Relaxed structures from a DFT study of these cases:
- an O vacancy with added F near the interface of amorphous Al2O3 on amorphous SiO2
- an O vacancy near the interface of amorphous Al2O3 on amorphous SiO2

They can include metastable forms and reference structures, such as a clean host or a free molecule. Learned potentials proposed many of the starting structures, and made any amorphous part.

A periodic cell (Al52FO147Si35, net moment 1 μB), relaxed in HSE06:
235
Lattice="11 0 0 0 11 0 0 0 24.3453" pbc="T T T"
Al 2.389 8.375 0.078
Al 5.342 1.025 0.167
Al 2.515 2.961 0.196
O 2.882 6.345 0.235
Si 7.112 7.418 0.281
O 1.077 1.987 0.407
Si 8.914 5.166 0.442
O 4.193 8.693 0.382
O 4.069 2.188 0.585
Al 6.021 4.822 0.619
O 2.388 10.268 0.606
Al 0.913 0.234 0.738
Al 10.535 2.84 0.853
O 9.444 1.573 1.142
O 7.673 4.364 1.189
O 6.064 6.544 1.214
Al 9.836 7.768 1.23
O 8.075 8.302 1.283
Al 3.843 10.015 1.621
O 9.581 6.044 1.668
O 1.841 7.966 1.724
O 5.146 0.197 1.763
O 2.652 3.809 1.8
Al 2.396 6.287 1.98
O 5.466 4.113 2.114
Al 4.162 3.001 2.247
O 10.954 3.622 2.38
Al 8.531 1.257 2.53
O 0.648 10.883 2.476
O 10.475 8.599 2.567
Al 7.393 9.104 2.846
O 7.51 10.841 2.78
Al 5.442 6.77 2.949
Al 1.25 9.207 2.867
Al 7.157 4.104 3.023
O 5.791 8.462 2.973
O 7.128 2.269 3.124
Al 10.349 5.197 3.058
O 1.22 5.576 3.105
O 3.705 6.429 3.211
O 3.071 9.877 3.186
Al 5.944 0.872 3.281
Al 1.515 3.706 3.258
O 4.464 2.011 3.663
O 8.806 4.346 3.739
O 1.726 2.008 3.848
Al 0.382 0.904 3.885
O 9.67 1.421 3.876
O 6.397 5.608 3.962
O 8.285 8.375 4.163
O 10.055 6.397 4.309
Al 10.133 8.164 4.303
O 2.808 4.056 4.451
O 0.941 8.577 4.501
Al 3.866 10.279 4.694
O 5.567 10.816 4.688
Al 2.988 5.757 4.79
Al 3.195 2.337 5.008
Al 9.404 2.586 5.188
O 10.926 3.454 5.281
O 0.392 0.05 5.436
Al 9.079 5.316 5.368
O 3.07 0.555 5.631
O 3.471 8.818 5.625
O 4.366 5.662 5.835
Al 6.163 5.904 5.785
Al 7.618 8.236 5.793
O 8.348 3.741 6.038
Al 1.777 8.341 5.982
O 7.939 6.479 6.082
O 5.937 7.697 6.131
Al 9.652 10.674 6.142
O 1.972 6.604 6.151
O 7.917 9.966 6.24
Al 6.458 0.02 6.277
F 10.178 8.007 6.369
O 9.486 1.419 6.535
Al 1.661 0.174 6.611
O 6.554 1.659 6.64
O 3.527 2.954 6.714
O 10.258 5.459 6.733
Al 4.602 8.507 6.913
Al 10.985 3.919 6.957
O 6.087 4.576 7.037
Al 7.137 3.164 7.146
O 5.499 9.969 7.248
Al 4.326 4.529 7.289
O 1.663 9.526 7.381
O 1.276 1.488 7.692
O 1.533 4.233 7.669
Al 9.825 6.799 7.746
Al 1.845 5.936 7.857
O 10.028 10.584 7.949
Al 10.49 1.344 8.214
Al 2.504 2.816 8.256
O 10.121 3.122 8.32
O 3.541 5.863 8.35
O 8.749 8.104 8.447
O 0.466 6.895 8.533
O 3.947 8.711 8.56
O 8.729 5.7 8.815
O 7.374 3.304 8.949
O 4.253 3.62 8.996
Al 2.384 9.357 9.044
Al 5.66 9.58 8.992
Al 8.892 9.761 9.006
O 7.268 10.392 9.232
Al 8.995 4.027 9.341
Al 7.757 7.036 9.433
O 6.215 7.913 9.629
O 5.013 0.078 9.721
Al 5.845 3.645 9.832
O 1.942 2.711 9.944
O 2.394 10.827 9.989
O 10.816 1.028 10.067
Al 3.724 5.306 10.143
O 1.781 5.412 10.211
Al 0.7 6.825 10.306
O 1.886 8.179 10.34
O 5.621 5.277 10.406
Al 6.64 0.614 10.48
O 9.524 9.847 10.615
Al 1.545 1.216 10.778
O 8.274 1.182 10.846
O 9.794 4.121 10.883
Si 9.64 0.37 11.068
O 5.91 2.38 11.085
O 4.01 6.847 11.132
Al 4.002 10.799 11.126
O 7.781 6.742 11.152
Al 5.86 6.949 11.229
O 10.327 7.215 11.221
Al 1.542 3.915 11.299
Si 2.935 7.95 11.64
O 3.339 4.117 11.705
O 3.675 9.297 11.902
O 5.81 10.886 11.925
O 3.079 0.958 12.076
O 0.919 2.309 12.163
O 7.586 3.948 12.192
Si 9.056 7.031 12.168
Si 9.168 4.236 12.37
O 10.177 0.537 12.586
Si 6.436 2.928 12.579
O 0.919 4.895 12.634
O 2 7.321 12.776
O 6.02 7.744 12.791
O 9.248 5.691 13.048
Si 10.743 1.91 13.246
O 8.592 8.206 13.168
O 5.325 3.823 13.34
Si 3.72 3.993 13.297
O 9.7 3.107 13.362
Si 6.106 0.218 13.48
O 6.876 1.658 13.479
Si 1.655 5.936 13.586
Si 3.251 1.078 13.704
Si 7.088 8.389 13.799
O 3.117 2.66 14.014
O 3.09 5.277 14.063
O 6.911 9.995 14.103
O 4.674 0.483 14.175
O 2.162 0.178 14.468
O 0.094 1.613 14.781
O 0.694 6.381 14.783
O 7.018 7.711 15.263
Si 1.058 0.601 15.573
Si 10.994 6.515 16.212
O 0.295 10.335 16.168
O 10.347 7.983 16.438
O 9.815 5.427 16.453
O 1.782 1.373 16.763
Si 6.862 7.835 16.856
O 1.15 6.302 17.305
O 5.399 7.289 17.272
Si 10.696 9.322 17.268
O 7.096 9.41 17.297
O 8.152 1.185 17.595
O 7.799 6.72 17.556
O 1.715 3.775 17.675
Si 8.842 5.514 17.753
O 8.188 4.012 17.939
O 3.206 8.322 17.947
O 9.448 9.981 18.028
Si 1.858 2.241 18.094
Si 7.964 10.585 18.061
Si 1.863 5.257 18.28
O 3.421 5.697 18.318
Si 4.222 7.116 18.326
O 0.705 8.961 18.463
Si 8.008 2.52 18.576
O 3.293 1.995 18.802
O 9.74 6.056 18.995
Si 2.2 8.99 19.008
O 0.741 1.738 19.175
O 6.526 2.286 19.221
O 2.608 10.513 19.235
O 7.276 10.763 19.529
O 1.105 5.244 19.72
O 9.054 2.441 19.833
Si 3.319 0.791 19.884
O 4.727 7.276 19.874
Si 6.33 0.946 20.131
O 4.821 0.413 20.196
Si 10.66 5.741 20.289
O 2.35 8.132 20.375
Si 0.791 1.414 20.776
O 2.376 1.238 21.148
O 9.713 4.706 21.082
Si 3.679 7.538 21.087
O 10.946 0.132 21.243
Si 9.573 3.135 21.215
O 10.974 6.842 21.392
O 6.627 1.308 21.647
O 0.075 2.624 21.562
O 3.4 6.217 21.96
O 4.314 8.65 22.07
O 9.941 8.997 22.121
O 8.556 2.823 22.423
Si 10.117 10.54 22.517
Si 0.004 7.877 22.617
O 8.674 0.224 22.738
Si 7.706 1.505 22.814
O 1.515 8.327 22.96
O 2.515 4.083 23.272
Si 3.448 5.38 23.336
Si 5.048 9.162 23.379
O 5.1 10.733 23.421
O 6.463 8.378 23.545
O 4.974 4.92 23.644
O 7.985 6.227 23.922
O 10.882 10.581 23.914
O 10.441 7.372 24.045
O 6.863 1.745 24.169
O 10.001 4.187 24.217

A periodic cell (Al52FO147Si35, charge -1), relaxed in HSE06:
235
Lattice="11 0 0 0 11 0 0 0 24.3453" pbc="T T T"
Al 2.38 8.264 0.112
Al 5.211 1.043 0.219
Al 2.476 3.082 0.235
O 2.865 6.316 0.178
Si 7.071 7.412 0.157
O 4.196 8.582 0.269
Si 8.908 5.186 0.441
O 1.104 2.03 0.524
Al 6.011 4.801 0.603
O 3.972 2.247 0.692
O 2.454 10.119 0.707
Al 1.077 0.223 0.767
Al 10.54 2.876 0.936
O 9.351 1.686 1.129
O 6.062 6.549 1.149
O 7.986 8.374 1.134
O 7.667 4.385 1.193
Al 9.751 7.831 1.197
O 2.635 4.111 1.734
O 9.525 6.108 1.665
O 1.785 7.789 1.73
Al 4.034 9.742 1.736
O 5.087 0.195 1.784
Al 2.361 6.046 1.966
O 5.449 4.144 2.116
Al 4.037 3.168 2.325
O 10.909 3.728 2.442
Al 8.491 1.316 2.53
O 10.399 8.688 2.5
O 0.691 10.856 2.467
O 5.497 8.621 2.602
Al 7.187 9.204 2.634
O 7.441 10.918 2.72
Al 5.381 6.833 2.849
Al 1.272 9.127 2.819
Al 7.127 4.168 3.025
Al 10.3 5.346 3.087
O 7.112 2.329 3.185
O 3.689 6.403 3.173
O 3.05 9.784 3.201
Al 5.87 0.943 3.269
O 1.188 5.592 3.331
O 4.43 2.088 3.662
Al 1.215 3.714 3.688
O 9.706 1.443 3.825
O 8.774 4.419 3.779
Al 0.393 0.811 3.888
O 1.677 1.996 3.9
O 6.356 5.713 3.902
O 7.916 8.326 3.899
O 9.92 6.561 4.307
Al 9.998 8.365 4.253
O 0.891 8.55 4.438
O 2.799 4.039 4.465
O 5.477 10.838 4.648
Al 3.778 10.252 4.704
Al 2.932 5.787 4.756
Al 3.202 2.326 5.02
Al 9.42 2.619 5.129
O 10.99 3.531 5.202
Al 9.006 5.441 5.377
O 0.411 10.976 5.44
O 3.063 0.575 5.637
Al 7.59 8.348 5.62
Al 6.106 6.01 5.729
O 3.319 8.84 5.669
O 4.337 5.66 5.804
O 5.856 7.809 6.003
Al 1.536 8.317 6.027
O 8.449 3.776 6.08
O 7.86 6.581 6.06
Al 9.599 10.538 6.052
Al 6.348 0.088 6.246
O 1.978 6.588 6.155
O 7.786 10.066 6.175
O 9.536 1.396 6.421
Al 1.67 0.146 6.624
O 6.514 1.733 6.588
O 3.542 2.959 6.726
O 10.259 5.53 6.682
F 10.849 8.021 6.732
Al 10.957 3.978 6.925
Al 4.53 8.558 6.875
O 6.119 4.63 6.971
Al 7.154 3.214 7.107
O 5.397 10.045 7.248
Al 4.369 4.529 7.264
O 1.7 9.573 7.475
O 1.276 1.488 7.67
O 1.515 4.223 7.655
Al 1.912 5.914 7.817
Al 9.989 6.821 7.818
O 9.972 10.592 7.89
Al 10.467 1.329 8.097
Al 2.491 2.81 8.227
O 10.126 3.114 8.26
O 3.58 5.833 8.352
O 8.849 8.088 8.434
O 3.984 8.664 8.585
O 0.56 6.716 8.667
O 8.806 5.689 8.801
O 7.4 3.31 8.917
O 4.321 3.625 9.002
Al 5.656 9.551 8.966
Al 8.897 9.751 8.97
Al 2.426 9.329 9.083
O 7.266 10.357 9.212
Al 9.026 4.015 9.312
Al 7.825 7.025 9.39
O 6.277 7.88 9.601
O 5.022 0.02 9.771
Al 5.897 3.612 9.843
O 2.017 2.673 9.939
O 10.821 1.018 10.006
Al 3.807 5.275 10.137
O 2.418 10.776 10.075
O 1.923 5.337 10.325
O 5.698 5.247 10.423
Al 0.823 6.727 10.406
O 1.962 8.128 10.383
Al 6.655 0.557 10.489
O 9.545 9.822 10.576
Al 1.531 1.181 10.717
O 8.289 1.148 10.822
O 9.811 4.085 10.859
Si 9.664 0.347 11.016
O 5.953 2.345 11.1
O 7.871 6.744 11.123
O 4.098 6.817 11.146
Al 5.944 6.927 11.208
Al 4.03 10.756 11.192
O 10.438 7.176 11.279
Al 1.679 3.842 11.352
Si 3.012 7.899 11.674
O 3.447 4.019 11.782
O 3.721 9.252 11.983
O 5.865 10.84 11.958
O 0.979 2.245 12.136
O 3.179 0.931 12.162
O 7.619 3.918 12.199
Si 9.13 6.993 12.167
Si 9.204 4.193 12.349
O 10.216 0.498 12.534
Si 6.489 2.881 12.594
O 0.995 4.797 12.69
O 2.071 7.23 12.791
O 6.106 7.718 12.776
O 9.294 5.641 13.038
Si 10.789 1.86 13.205
O 8.673 8.156 13.186
O 9.748 3.056 13.328
O 5.403 3.752 13.421
Si 3.798 3.925 13.373
Si 6.186 0.178 13.504
O 6.962 1.612 13.481
Si 1.718 5.861 13.626
Si 3.345 1.029 13.777
Si 7.165 8.353 13.795
O 3.189 2.607 14.115
O 3.154 5.216 14.125
O 7.01 9.957 14.113
O 4.777 0.441 14.248
O 2.264 0.132 14.566
O 0.154 1.56 14.731
O 0.738 6.326 14.808
O 7.058 7.674 15.258
Si 1.094 0.578 15.583
Si 10.99 6.498 16.21
O 0.294 10.323 16.155
O 10.344 7.972 16.408
O 9.798 5.423 16.453
O 1.729 1.386 16.799
Si 6.854 7.818 16.842
O 5.375 7.284 17.221
Si 10.682 9.311 17.246
O 1.114 6.313 17.341
O 7.077 9.397 17.281
O 8.148 1.181 17.621
O 7.774 6.705 17.571
O 1.7 3.794 17.704
Si 8.823 5.501 17.756
O 8.167 3.999 17.939
O 3.192 8.347 17.909
O 9.424 9.963 17.999
Si 1.825 2.258 18.123
Si 7.942 10.572 18.055
Si 1.839 5.275 18.314
O 3.396 5.721 18.32
Si 4.205 7.137 18.292
O 0.686 8.966 18.446
Si 7.994 2.516 18.604
O 3.258 1.994 18.827
O 9.717 6.033 18.999
Si 2.182 8.989 18.988
O 0.701 1.78 19.201
O 6.511 2.27 19.243
O 2.589 10.507 19.253
O 7.231 10.734 19.512
O 1.083 5.262 19.755
O 4.734 7.312 19.825
Si 3.284 0.791 19.912
O 9.028 2.474 19.869
Si 6.315 0.925 20.15
O 4.792 0.437 20.23
Si 10.629 5.763 20.311
O 2.327 8.089 20.326
Si 0.744 1.445 20.801
Si 3.683 7.563 21.046
O 9.694 4.735 21.125
O 10.865 0.175 21.227
O 2.327 1.235 21.164
Si 9.531 3.163 21.265
O 10.903 6.919 21.364
O 0.036 2.649 21.604
O 6.668 1.242 21.655
O 3.46 6.242 21.926
O 4.279 8.75 21.953
O 9.93 9.07 22.2
O 8.489 2.863 22.455
Si 10.98 7.911 22.633
Si 10.128 10.615 22.577
O 8.689 0.285 22.881
Si 7.663 1.529 22.88
O 1.501 8.306 22.976
O 2.533 4.073 23.197
Si 3.464 5.377 23.293
Si 5.005 9.166 23.307
O 6.413 8.332 23.388
O 5.076 10.734 23.45
O 4.986 4.9 23.609
O 7.976 6.206 23.869
O 0.01 10.713 23.893
O 10.39 7.377 24.035
O 6.728 1.795 24.169
O 10.029 4.219 24.256

A periodic cell (Al52O148Si35), relaxed in r2SCAN:
235
Lattice="11 0 0 0 11 0 0 0 24.3453" pbc="T T T"
O 2.92 6.269 0.134
Al 2.423 8.143 0.077
Al 5.275 1.023 0.202
Al 2.506 3.008 0.202
Si 7.122 7.364 0.257
Si 8.914 5.088 0.417
O 4.217 8.606 0.382
O 1.12 1.963 0.48
Al 6.016 4.75 0.602
Al 0.958 0.185 0.739
O 4.005 2.182 0.687
O 2.353 10.116 0.652
Al 10.562 2.783 0.899
O 9.423 1.551 1.161
O 7.673 4.299 1.188
O 6.062 6.487 1.179
Al 9.861 7.689 1.212
O 8.1 8.227 1.273
Al 3.849 9.932 1.595
O 2.663 4.047 1.7
O 9.581 5.965 1.65
O 1.825 7.717 1.698
O 5.125 0.132 1.761
Al 2.409 5.969 1.942
O 5.457 4.091 2.127
Al 4.051 3.103 2.33
O 10.967 3.572 2.43
Al 8.499 1.21 2.535
O 10.486 8.524 2.548
O 0.658 10.79 2.471
Al 7.467 9.05 2.837
Al 1.309 9.066 2.761
O 7.49 10.791 2.77
Al 5.446 6.693 2.921
Al 7.136 4.037 3.021
Al 10.323 5.14 3.043
O 5.896 8.357 3.038
O 7.094 2.21 3.143
O 3.72 6.327 3.164
O 3.105 9.742 3.159
Al 5.883 0.824 3.267
O 1.214 5.506 3.299
O 4.419 1.982 3.65
Al 1.249 3.634 3.706
O 8.807 4.179 3.779
Al 0.344 0.742 3.893
O 9.658 1.347 3.893
O 1.643 1.905 3.974
O 6.445 5.564 3.96
O 9.934 6.327 4.242
O 8.447 8.521 4.203
Al 10.238 8.035 4.327
O 2.838 3.969 4.447
O 1.011 8.51 4.391
Al 2.909 5.752 4.745
Al 3.799 10.15 4.715
O 5.502 10.782 4.692
Al 3.218 2.245 5.032
Al 9.402 2.661 5.085
O 10.998 3.541 5.186
Al 9.029 5.346 5.397
O 0.241 10.847 5.456
O 3.002 0.474 5.62
O 3.328 8.785 5.722
O 4.332 5.65 5.784
Al 6.126 5.945 5.755
Al 7.63 8.291 5.768
O 8.434 3.778 6.111
O 7.924 6.543 6.071
O 1.913 6.564 6.139
O 5.914 7.745 6.079
Al 1.4 8.284 6.069
Al 6.437 0.04 6.236
O 10.392 8.204 6.226
O 7.983 10.065 6.165
Al 9.623 10.788 6.335
O 9.6 1.544 6.512
Al 1.597 0.113 6.612
O 6.612 1.678 6.6
O 3.57 2.895 6.715
O 10.284 5.525 6.682
Al 10.995 3.983 6.927
Al 4.549 8.51 6.919
O 6.097 4.59 6.987
Al 7.162 3.192 7.142
Al 4.334 4.525 7.246
O 5.549 9.953 7.235
O 1.579 9.542 7.466
O 1.574 4.228 7.618
Al 9.93 6.994 7.587
O 1.276 1.486 7.66
Al 1.885 5.941 7.845
O 9.973 10.728 8.071
Al 2.529 2.801 8.243
Al 10.541 1.452 8.301
O 10.179 3.215 8.338
O 3.59 5.89 8.319
O 8.794 8.203 8.411
O 0.52 6.95 8.491
O 3.954 8.776 8.593
O 8.778 5.779 8.738
O 7.403 3.352 8.939
O 4.273 3.637 8.978
Al 5.66 9.615 8.987
Al 2.375 9.392 9.068
Al 8.898 9.808 9.108
Al 9.018 4.133 9.315
O 7.272 10.423 9.271
Al 7.807 7.087 9.369
O 6.241 7.935 9.58
O 5.021 0.136 9.709
Al 5.864 3.673 9.82
O 1.946 2.733 9.931
O 2.4 10.868 10.012
O 10.838 1.1 10.132
Al 3.752 5.342 10.123
O 1.803 5.439 10.151
Al 0.716 6.857 10.264
O 5.641 5.303 10.397
O 1.895 8.21 10.363
Al 6.645 0.663 10.491
O 9.551 9.9 10.701
Al 1.578 1.258 10.824
O 8.283 1.231 10.874
O 9.799 4.181 10.874
Si 9.656 0.437 11.129
O 5.924 2.421 11.086
O 7.815 6.791 11.101
O 4.028 6.881 11.119
Al 4.015 10.84 11.122
Al 5.893 6.983 11.192
O 10.353 7.264 11.187
Al 1.548 3.964 11.273
O 3.342 4.15 11.696
Si 2.96 7.986 11.651
O 3.707 9.334 11.901
O 5.815 10.929 11.928
O 3.094 0.998 12.088
Si 9.078 7.091 12.133
O 0.949 2.379 12.192
O 7.6 3.995 12.206
Si 9.182 4.3 12.369
O 10.19 0.616 12.647
Si 6.448 2.972 12.584
O 0.919 4.985 12.579
O 2.044 7.384 12.818
O 6.051 7.778 12.762
O 9.257 5.762 13.034
O 8.616 8.274 13.128
Si 10.775 1.994 13.287
O 5.327 3.866 13.337
Si 3.72 4.025 13.293
O 9.733 3.195 13.381
Si 6.113 0.255 13.487
O 6.883 1.699 13.486
Si 1.654 5.985 13.58
Si 3.257 1.11 13.722
Si 7.115 8.426 13.778
O 3.126 2.694 14.028
O 3.076 5.3 14.063
O 6.922 10.028 14.105
O 4.681 0.51 14.189
O 2.155 0.212 14.475
O 0.128 1.698 14.825
O 0.671 6.395 14.774
O 7.067 7.729 15.238
Si 1.058 0.63 15.596
Si 10.967 6.525 16.205
O 0.263 10.364 16.163
O 9.789 5.431 16.442
O 10.319 7.997 16.428
O 1.799 1.351 16.811
Si 6.865 7.842 16.83
O 5.383 7.3 17.198
O 1.122 6.312 17.303
Si 10.678 9.333 17.264
O 7.084 9.416 17.292
O 8.138 1.188 17.619
O 7.782 6.723 17.558
O 1.72 3.781 17.655
Si 8.82 5.507 17.751
O 8.158 4.007 17.944
O 3.197 8.347 17.912
O 9.435 9.982 18.046
Si 1.849 2.256 18.123
Si 7.948 10.585 18.077
Si 1.857 5.266 18.266
O 3.413 5.721 18.29
Si 4.22 7.14 18.275
O 0.693 8.952 18.45
Si 7.981 2.521 18.602
O 3.272 2.015 18.861
O 9.724 6.023 18.998
Si 2.19 8.992 18.993
O 0.709 1.785 19.198
O 6.496 2.275 19.245
O 2.575 10.522 19.228
O 7.253 10.751 19.546
O 1.108 5.232 19.714
O 4.754 7.31 19.815
Si 3.288 0.782 19.916
O 9.021 2.456 19.869
O 4.79 0.39 20.221
Si 6.3 0.929 20.154
Si 10.662 5.731 20.285
O 2.364 8.119 20.353
Si 0.744 1.395 20.79
Si 3.708 7.523 21.044
O 9.745 4.704 21.127
O 10.884 0.091 21.179
O 2.326 1.201 21.178
Si 9.54 3.136 21.262
O 10.968 6.879 21.341
O 0.016 2.564 21.634
O 6.592 1.286 21.674
O 3.458 6.162 21.869
O 4.335 8.614 22.06
O 9.916 8.988 22.186
O 8.48 2.862 22.45
Si 10.098 10.549 22.51
Si 0.009 7.861 22.613
O 8.662 0.251 22.759
Si 7.665 1.514 22.843
O 1.527 8.283 22.962
O 2.554 4.006 23.171
Si 3.494 5.306 23.239
Si 5.05 9.129 23.383
O 6.485 8.363 23.541
O 5.048 10.708 23.457
O 5.014 4.835 23.586
O 7.992 6.162 23.899
O 10.917 10.651 23.87
O 10.452 7.287 24.021
O 6.803 1.746 24.196
O 10.034 4.116 24.231
